When the inverse Heusler CoFe2Ge (110) surface (t_film = 4.0 Å) is calculated with HSE06, the total magnetic moment per atom is 2.04 μ_B/atom.
When a neutral Ge vacancy (V_Ge) in tetragonal Fe6GeSi (P4/mmm) (32 atoms per supercell) is calculated with r2SCAN, the density of states within about 0.4 eV of the Fermi energy is 0.499 states/eV per atom, the spin polarization ratio near the Fermi energy is -20.48 %, the total spin moment per cell is 57.91 μB and the maximum local spin moment is 2.568 μB.
When orthorhombic AgF3 (silver(III) fluoride) (Pnma) is calculated with SOGGA, the density of states within about 0.4 eV of the Fermi energy is 0.301 states/eV per atom.
When a 2D slab of monoclinic CoTeI (C2/m) (3L) is calculated with LDA+U, the EA is 4.48 eV.
We ran PBEsol on a Co substitutional on Ru (Co_Ru) (site 4 of 7) in trigonal Ir5Ru7 (P3m1) (Co doping level: 14.3%) and found that its density of states within about 0.4 eV of the Fermi energy is 0.942 states/eV per atom, its spin polarization ratio near the Fermi energy is 0.99 %, its total spin moment per cell is 1.061 μB and its maximum local spin moment is 1.108 μB.
We ran PBEsol on the orthorhombic SnZnCa (001) surface (Pnma) (t_film = 11.9 Å) and found that its density of states within about 0.2 eV of the Fermi energy is 0.299 states/eV per atom.
When monoclinic Ba2SO5 (C2) is calculated with MN15-L, the electron effective mass is 1.32 mₑ.
We ran r2SCAN on monoclinic Zn3CdSe2Te2 (Cm) and found that its harmonic mean of the directional hole effective masses is 0.282 mₑ.
We ran PBEsol on a slab cut parallel to the (10-10) plane of Ga3Zn6Sr2 (about 13 Å thick, orientation given in the ordered crystal's axes, with aluminum in place of the outermost gallium) and found that its electron work function is 3.35 eV.
When a slab cut parallel to the (11-20) plane of SnSc2N (about 10 Å thick, orientation given in the ordered crystal's axes, with yttrium in place of the outermost scandium) is calculated with WC, the density of states within about 0.2 eV of the Fermi energy is 0.465 states/eV per atom.
When an In substitutional on Sn (In_Sn) in trigonal SnGeSi10 (P3m1) (sublattice concentration 1/4) is calculated with r2SCAN (remark: doubtful), the energy of substitution is 0.18 eV.
We ran PET-MAD-S 1.6 (machine-learned potential) on monoclinic Si8GeCSn6 (Cm) and found that its volume per atom is 24.0 Å³/atom.
We ran MS-PBEl on tetragonal Na2RbSbO4 (I-42m) (remark: doubtful: it includes the strain energy of another functional's geometry) and found that its formation energy from the elements is -1.57 eV per atom.
When tetragonal CuAgLaGe2 (I-4m2) is calculated with r2SCAN+D3(BJ)-ATM+SOC (remark: doubtful: it includes the strain energy of another functional's geometry), the formation energy from the elements is -0.53 eV per atom.
We ran PET-MAD-S 1.6+D3(BJ) (machine-learned potential) on rhombohedral HgCd4S2Se3 (R3m) and found that its Voigt–Reuss–Hill shear modulus is 13.94 GPa, its VRH Young's modulus is 38.53 GPa, its elastic stiffness coefficient c11 is 77.60 GPa, its elastic stiffness coefficient c12 is 44.63 GPa, its elastic stiffness coefficient c13 is 40.45 GPa and its elastic stiffness coefficient c33 is 84.02 GPa.
When hexagonal FeNb6As2 (P-62m) is calculated with SevenNet-0 (machine-learned potential), the incompressibility is 174 GPa.
When a Sb substitutional on Sn (Sb_Sn) (site 3 of 4) in trigonal Sn4Ge11Si (P3m1) (sublattice concentration 1/12) is calculated with optPBE-vdW, the density of states within about 0.4 eV of the Fermi energy is 0.192 states/eV per atom.
We ran HSE06 on the tetragonal Ru2LaSiAs (100) surface (I4mm) (t_film = 10.5 Å) (remark: doubtful: it includes the strain energy of another functional's geometry) and found that its γ_surf is 1.93 J m-2.
We ran r2SCAN on tetragonal Ta2ZrHfGe2 (I4mm) and found that its cell parameter a is 3.865 Å and its c-axis lattice parameter is 14.81 Å.
We ran PET-OMat-S (machine-learned potential) on tetragonal Ni4PtFeMn4 (P4/m) and found that its lowest q = 0 optical phonon frequency ν_opt (minus sign if imaginary) is 80.41 1/cm.
When a Ce substitutional on Ta (Ce_Ta) in orthorhombic lanthanum orthotantalate (sublattice concentration 1/4) is calculated with r2SCAN, the total spin moment per cell is 1 μB and the maximum local spin moment is 0.429 μB.
We ran HISS on the orthorhombic BiInTe (010) surface (Pnma) (t_film = 8.9 Å) and found that its computed band-gap energy is 0.51 eV.
When monoclinic PbSn5Se8 (C2/m) is calculated with LDA, the density of states within about 0.4 eV of the Fermi energy is 0.499 states/eV per atom.
We ran LDA on the (0001) surface of CrRu3 (P63/mmc) (8.4 Å film) and found that its electron work function is 5.11 eV.